First-principles data

With r2SCAN+D3(BJ), we obtain for Ca substituting for Mg in MgGa2Te4 (space group I-4) (1 in 5) a substitution energy E_sub of -0.88 eV.

With GGA-PBEsol, we obtain for a Mg substitutional on Li (MgLi) (9-fold site) in LiP (space group P21/c) (1 out of 32) a substitution energy E_sub of 1.07 eV.

With optB88-vdW, we obtain for a Te substitutional on B (Te_B) in VB2 (space group P-3m1) (1 out of 36) (remark: doubtful: it includes the strain energy of another functional's geometry) a substitution energy E_sub of 12.06 eV.

Calculations on a Cd substitutional on Al (CdAl) (next to 6 Al, 4 Co and 4 Cu) in RuCoCu2Al4 (space group P4mm) (1 out of 16) with GGA-PBEsol yield a substitution energy E_sub of 1.49 eV.

Calculations on a Hf substitutional on Zr (HfZr) in ZrNbW4 (space group F-43m) (1 out of 4) with r²SCAN yield a substitution energy E_sub of -0.12 eV.

With HSE, we obtain for a Cu substitutional on Ru (CuRu) in YRu2GeP (space group I4mm) (1 out of 10) a substitution energy E_sub of 1.82 eV.

Calculations on a Pb substitutional on In (PbIn) (site 1 of 5) in Cu11In9 (space group P2/m) (1 out of 18) with BLYP (remark: doubtful: it includes the strain energy of another functional's geometry) yield a substitution energy E_sub of 0.55 eV.

With HSE, we obtain for an Ag substitutional on In (AgIn) (5-fold site) in SrMgIn3 (space group I-4m2) (1 out of 15) a substitution energy E_sub of 0.04 eV.